First-principles data

1. hafnon (hafnium(IV) silicate), nearest-neighbor N_O–P_Si pair, charge +1, Cs symmetry, local vibrational mode: the only one: HSE06 at r2SCAN's lattice (remark: its lab check passed, but had no case like this; may lie within the host's longitudinal optical band) harmonic frequency 1145 cm⁻¹
2. β-Si3N4(0001) surface terminated with 6.0 NH2 and 6.0 NH per nm², band of the antisymmetric Hf-N stretch of N bonded to two C and Hf (mixed with the rock of CH3 bonded to N; one mode per cell) at the reacting site after the step N-H* + Hf(NMe2)4 → N-Hf(NMe2)3* + HNMe2, 1.5 nm² supercell: r2SCAN+rVV10 (remark: such values missed their lab check in r2SCAN+rVV10; the product may have lower forms; less sure, as it couples to atoms that were held) harmonic vibrational frequency 521 cm⁻¹, harmonic wavenumber ν̃ of the deuterated analogue (D instead of H) 454 cm⁻¹
3. zincblende indium monophosphide, nearest-neighbor Be_In–S_P pair, charge 0, C3v symmetry, local vibrational mode: the 3rd highest of 6, mostly of atoms other than the defect's Be, 2-fold degenerate, in a phonon gap: HSE06 at r2SCAN's lattice (remark: its lab check passed, but had no case like this) harmonic wavenumber for a supercell of 64 lattice sites with single-k-point sampling 254 cm⁻¹
4. a-SiO2 with 4.1 surface OH sites per nm², band of the rock of CH3 bonded to C (mixed with the C-C stretch of CH3 bonded to C; 2 modes per cell) at the reacting site before the step O-H* + O-Ru(EtCp)* → (O)2Ru* + EtCpH (earlier: Ru(EtCp)(dmpd) binds at O-H and loses dmpd as Hdmpd; dmpd = 2,4-dimethylpentadienyl), 1.5 nm² supercell: r2SCAN+rVV10 (remark: such values missed their lab check in r2SCAN+rVV10; one small patch, and a learned potential made the glass) intensity-weighted band center in the harmonic approximation 1078 cm⁻¹, harmonic wavenumber ν̃ of the deuterated analogue (D instead of H) 894 cm⁻¹
5. tungstenite (tungsten(IV) sulfide) in P63/mmc, C_S, 2H polytype, at the measured lattice, charge -1, C3v symmetry, local vibrational mode: the 2nd highest of 2: HSE06 hybrid DFT harmonic frequency 627 cm⁻¹
6. monoclinic zirconium(IV) oxide, nearest-neighbor Ga_Zr–N_O pair, charge +4, at a 3-fold site of O, C1 symmetry, local vibrational mode: the highest of 3, mainly a stretch of O-N: r2SCAN meta-GGA (remark: its lab check passed, but had no case like this; the structure may be metastable in r2SCAN) harmonic frequency 1455 cm⁻¹, ν̃_harm (¹⁴N → ¹⁵N at the defect's N) 1428 cm⁻¹, ¹⁸O-labelled mode wavenumber in the harmonic approximation (label replacing one ¹⁶O at 1.23 Å from the N of the defect) 1421 cm⁻¹
7. wurtzite GaN in P63mc, In on Ga's site next to Li on Ga's site, charge -2, Cs symmetry, local vibrational mode: the 2nd highest of 9, mostly of atoms other than the defect's Li: PBEsol at r2SCAN's lattice (remark: may lie within the host's longitudinal optical band) harmonic frequency 734 cm⁻¹
8. hydroxylated m-HfO2(001) surface at a bridging OH coverage of 7.6 nm⁻², band of the bend of OH bonded to two Hf (the 3rd highest in wavenumber of 3 such; 3 modes per cell) at the reacting site before the step O-H* + MoO2Cl2 → O-MoO2Cl* + HCl, 1.1 nm² supercell: DFT (PBEsol) (remark: such values missed their lab check in r2SCAN+rVV10; less sure, as it couples to atoms that were held) intensity-weighted band center in the harmonic approximation 699 cm⁻¹